DFT results

Task: estimate the HSE06 on r2SCAN geometries result for an O atom (bonded to 2 In and 1 Ga at 1.86 to 2.20 Å) in amorphous In-Ga-Zn oxide (In:Ga:Zn = 2:2:1) (defect-free, quenched sample 7) (remark: such values missed their lab check; a learned potential made the glass).
Answer: ¹⁷O NMR quadrupolar coupling parameter C_Q 5.30 MHz

Q: What does r2SCAN + T-matrix and Boltzmann transport give for interstitial Mg in diamond cubic Si in Fd-3m (charge +2, no free-carrier scattering, 1e20 defects/cm³) (remark: this method missed its lab check on dopants that give free carriers)?
A: The lattice thermal conductivity suppression (1 − κL/κL,0) at 300 K is 30 % and the extra thermal resistivity at T = 300 K is 2.6 m K/kW.

Task: estimate the r2SCAN+rVV10 result for Sc-doped antipolar orthorhombic Pbca HfO2 with 18.8% Sc on the cation sites and 4.69% charge-compensating O vacancies on the O sites (unstressed, disorder represented by a single Hf26Sc6O61 quasirandom cell) (remark: not checked against measurements).
Answer: computed band gap Eg (counting any defect levels) 4.26 eV

Q: What does LAK on r2SCAN geometries give for a Ga atom (bonded to 4 O; 1.96 Å from the defect) at an O vacancy (charge +2; the missing O was bonded to 2 In, 1 Ga and 1 Zn; nearest metals Ga at 2.0 Å, Zn at 2.0 Å, In at 2.2 Å, In at 2.7 Å and In at 2.8 Å) in low-density a-InGaZnO4 model with ρ = 5.53 g·cm⁻³ (remark: such values missed their lab check; a learned potential made the glass)?
A: The C_Q (e²qQ/h) of ⁷¹Ga is 5.5 MHz.